DFT results

## MoF5* + SiCl3* -> MoF4* + SiCl3F* on Si-terminated tetragonal MoSi2 (112)
rev-vdW-DF2 results
remark: this method puts whole depositions too far uphill
ΔE_rxn (species adsorbed separately): 0.25 eV

## the reaction SiN(CH3)2* → N(CH3)2* + Si* on Ru/Si-terminated CsCl-type RuSi(110)
rev-vdW-DF2 results
d(N–Si) at the transition state for the bond being cleaved: 2.65 Å
magnitude of the imaginary frequency at the transition state in the rigid-slab approximation: 89 cm⁻¹
net QTAIM charge on the adsorbate in the transition state: -0.16 e
ZPE(TS) − ZPE(reactant state): -0.04 eV

## the (33-64) twin boundary in WC-type TaN
GGA-PBEsol results
remark: not checked against measurements; a lower structure may exist; the cut leaves faces that lie above the crystal's plain ones
work of separation (W_sep): 4.43 J m-2

## O-site vacancy in a low-density amorphous InGaZnO4 model (4.75 g/cm³), averaged across samples, EF at the CBM, relative to half the O2 energy
HSE06 (relaxed in HSE06) results
remark: a learned potential made the glass; not checked against measurements
E_form,min + E_mig (long-range), charge +2: 4.46 eV

## gas-phase reaction SiBr4 + H2S → SiBr3(SH) + HBr
ωB97M-V//PBE0-D3(BJ) results
remark: not checked against measurements
ΔrH(298 K): 25.8 kJ/mol
reaction Gibbs free energy at 298 K and 1 bar: 21 kJ/mol
reaction Gibbs free energy at 500 K and 1 bar: 18 kJ/mol
reaction Gibbs free energy at 700 K and 1 bar: 13 kJ/mol

## Ru (0001), bare, H2O adsorbed on a full inhibitor layer of ethanol (bound by EtOH → C2H5O* + ½ H2; 5.7 per nm²), surface cell area 1.57 nm²
optB88-vdW//r²SCAN+rVV10 results
remark: r2SCAN+rVV10 missed its lab check on layers' densities and losses; includes a rearrangement of the surface
adsorption energy of the intact molecule, negative when bound: -0.43 eV

## Sc-substituted wurtzite GaN (41.7% cation-site substitution), (0001)-oriented film at +2% epitaxial strain, biaxial, one Ga28Sc20N48 special quasirandom structure, uniform switching through the hexagonal layered (h-BN-type) phase
r²SCAN+rVV10 results
Ps along c (ΔP/2): 98.0 μC/cm²
mean anion shift relative to the cation sublattice: 0.977 Å
effective charge per anion over the polarization reversal path: -3.15 e

## (0001) surface of β-Si3N4 terminated by OH (6.0 nm⁻²) and NH (6.0 nm⁻²), etch step (*N)SiF3 + H2O(g) → *NH + SiF3(OH)(g) (H2O breaking the last Si-N back bond; once the site has reacted with 2 HF), cell area 1.50 nm²
transition-state theory on HSE06-D3(BJ)//r²SCAN+rVV10 results
remark: r2SCAN+rVV10 missed its lab check on barriers; the surface is metastable, as it has a lower form
log₁₀ of the barrier-crossing rate (s⁻¹ per free site) from the gas phase at 25 °C and 1 Torr: -14.9
log₁₀ of the barrier-crossing rate (s⁻¹ per free site) from the gas phase at 250 °C and 1 Torr: -7.9
log₁₀ of the barrier-crossing rate (s⁻¹ per free site) from the gas phase at 600 °C and 1 Torr: -4.0
log10 of the elementary-step rate constant in s⁻¹ from the adsorbed state at T = 25 °C: -12.8
log10 of the elementary-step rate constant in s⁻¹ from the adsorbed state at T = 250 °C: -2.3
log10 of the elementary-step rate constant in s⁻¹ from the adsorbed state at T = 600 °C: 3.2

## aqueous HF + HCl etch step that breaks the Si-O bond of the SiO2 model cluster SiF3-OSiH3, 3 additional explicit water molecules, 1 M preassociated etchant, associative pathway
B3LYP-D4/C-PCM results
remark: this method missed its lab check
ΔG at 25 °C from the lower to the upper of the two points defining the ωB97M-V barrier: 54.9 kJ/mol

## pseudomorphic Co on Ni(111)
GGA-PBEsol results
remark: the same calculation in r2SCAN+rVV10 missed its lab check on wetting; the program warned about an electronic state
ΔEf (ML 3) per atom vs. unstrained bulk metal: 0.05 eV

## the reaction Rh(Me-amd)(CO)2(g) + 5/2 O3(g) → Rh(s) + 2 HCN(g) + 3 CO(g) + 5/2 O2(g) + CH4(g) + 3/2 H2O(g), Me-amd: N,N'-dimethylacetamidinate
RPBE//rev-vdW-DF2 results
remark: this method missed its lab check, putting depositions too far uphill
reaction energy (electronic): -4.86 eV
Gibbs reaction energy at 200 °C, all gases at 1 bar each: -9.79 eV
Gibbs reaction energy at 300 °C, all gases at 1 bar each: -10.73 eV
Gibbs reaction energy at 400 °C, all gases at 1 bar each: -11.66 eV

## dissociative electron ionisation of an isolated AsO2(OH) molecule giving neutral AsO(OH), O⁺ and 2 outgoing electrons
r²SCAN-D4//ωB97X-D3(BJ) results
remark: not checked against measurements
thermodynamic threshold energy at 0 K: 16.69 eV

## AlOs (Pm-3m), N at a vacancy trap on the Al sublattice, N coordinated by 2 Al and 3 Os, one Os displaced from its site onto the Al sublattice, vacancy formation energy included, N referenced to N2 gas and removed Al to elemental Al
r²SCAN+rVV10 on rescaled r²SCAN geometries results
remark: not checked against measurements
energy of solution ΔE_sol (ZPE not included): 3.42 eV
solution energy including r2SCAN zero-point energy: 3.45 eV

## a-Al2O3 surface at a coverage of 7.2 OH/nm², band of the O-H stretch of OH bonded to Al (3 modes per cell), 1.1 nm² surface cell
r²SCAN+rVV10 results
remark: such values missed their lab check in r2SCAN+rVV10; one small patch, and a learned potential made the glass
harmonic wave number of the lowest-energy mode in the band: 3848 cm⁻¹
harmonic frequency ω of the band's highest-frequency mode: 3888 cm⁻¹
harmonic vibrational frequency for an electric field normal to the surface: 3862 cm⁻¹
harmonic vibrational wavenumber for polarisation in the surface plane: 3876 cm⁻¹

## reaction WH2(Cp)* → WH(Cp)* + H* on W(110)
harmonic transition-state theory on optB88-vdW//rev-vdW-DF2 results
remark: the same calculation in rev-vdW-DF2 missed its lab check on barriers
log10 of the rate constant of the forward reaction in s⁻¹ at 200 °C: 11.0
log10 of the rate constant of the forward reaction in s⁻¹ at 300 °C: 11.4
log10 of the rate constant of the forward reaction in s⁻¹ at 400 °C: 11.6
log10 of the reverse reaction rate per site in s⁻¹ at unit coverages and 300 °C: 10.2

## β-gallium(III) oxide (C2/m), (C_O + Cl_O) complex, charge +1, on the O site with 3 Ga at 1.84 to 1.94 Å, atom: C with 1 O at 1.61 Å and 3 Ga at 1.94 to 1.95 Å, part of the defect
r²SCAN ΔSCF results
remark: such values missed their lab check; less sure, as charge may have moved towards the hole
ΔEB(C 1s) relative to C_i (q = +4): -7.80 eV
C 1s XPS shift due to final-state effects (referenced to interstitial carbon in the +4 charge state): -0.91 eV

## dissociative electron attachment to gas-phase LaCl yielding Cl⁻ and La
r²SCAN-D4//ωB97X-D3(BJ) results
remark: not checked against measurements; includes a large, rough spin-orbit shift; a ground state's spin is unsure; an atom's spin-orbit lowering may be too small
thermodynamic threshold energy at 0 K: 1.54 eV

## rutile tin dioxide, Al_Sn center, charge state -1
HSE results
Al–O distance to the 4 nearest O neighbors: 1.96 Å
harmonic aluminum–oxygen stretch constant for the 4 closest oxygen atoms: 1.4 eV/Å²
5th to 6th shortest Al–O interatomic distance: 1.98 Å
Al–O stretching force constant for the 5th to 6th nearest O atoms: 0.7 eV/Å²

## a-SiO2 with OH coverage of 4.1 nm⁻², C atom (in C2H5Ga; bonded to 3 H and C) of the adsorbed product of the step O-H* + O-GaEt2* → (O)2GaEt* + C2H6 (earlier: GaEt3 binds at O-H and loses Et as C2H6), adsorbed at an areal density of 0.69/nm²
r²SCAN ΔSCF on r²SCAN+rVV10 geometries results
remark: its lab check passed, but had no case like this; one small patch, and a learned potential made the glass; the surface is metastable, as it has a lower form; the product may have lower forms
C 1s core-level binding energy (CLBE, from the surface's pre-adsorption vacuum level, aligned to one measured peak): 290.51 eV

## amorphous HfO2 with 6.7×10¹⁴ OH/cm², reaction [C6H5N]H* + Hf(NMe2)4 → [C6H5N]Hf(NMe2)3* + HNMe2 (Hf(NMe2)4 = tetrakis(dimethylamido)hafnium) at a full inhibitor layer of aniline (bound by aniline + OH* → C6H6N* + H2O; 4.2 per nm²), surface cell area 1.19 nm²
rev-vdW-DF2//r²SCAN+rVV10 results
remark: not checked against measurements; a higher saddle may lie on the way; an unconfirmed saddle; one patch of a glass that a learned potential made
ETS relative to the separated reactants: 1.18 eV
activation barrier from the adsorbed state: 1.81 eV

## one Ni atom on free-standing graphene with a four-atom hole (one C and its three neighbours) whose 6 rim atoms each carry one H
rev-vdW-DF2 on r²SCAN+rVV10 geometries results
remark: not checked against measurements; leaving the opening costs more
out-of-plane migration barrier through the layer from the landing site: 0.54 eV

## C (carbon) (Fd-3m), S_C center, global-minimum configuration found for each charge state
DD-r²SCAN results
relaxation volume at charge +1, Fermi level at the top of the valence band: 8.0 Å3
defect relaxation volume in charge state +1 at EF = E_CBM: 8.9 Å3
dΔE_f/dε for (001) in-plane biaxial strain (positive in tension), q = +1, εF = 0 at the VBM: -419 meV/%
dE_f/dε for uniaxial stress ∥ [110] (ε > 0 in tension, q = +1, EF = E_VBM, min. over orientations): -233 meV/%
max. dE_f/dε over orientations (uniaxial stress ∥ [110], tensile ε > 0, q = +1, EF = E_VBM): -181 meV/%

## silicon-alloyed rutile TiO2 containing 1 Si in place of Ti per 8 formula units, (101)-oriented film, in-plane lattice constants fixed to those of IrO2, space group P-1
r²SCAN+rVV10 results
remark: not checked against measurements
average bond length at the Ti sites: 1.945 Å
minimum bond length around Ti: 1.875 Å
effective number of nearest neighbors around Ti: 5.8
maximum displacement d_max of Ti from its ideal site: 0.15 Å
average bond length at the Si sites: 1.807 Å
minimum bond length around Si: 1.779 Å

## polar orthorhombic (Pca21) ZrO2 with Ca on 3.12% of the cation sites and compensating vacancies on 1.56% of the O sites, (001) thin film under +2% biaxial strain, one quasirandom Zr31CaO63 supercell
GGA-PBEsol results
remark: not checked against measurements
average low-frequency dielectric constant at constant strain: 29.0
film k value (static, out-of-plane, fixed strain): 30.5
mean optical dielectric constant: 5.43
long-axis (a) static dielectric constant, strain-clamped: 24.0
κ along b (static, fixed strain): 32.7
ε33^S (static, polar axis c): 30.5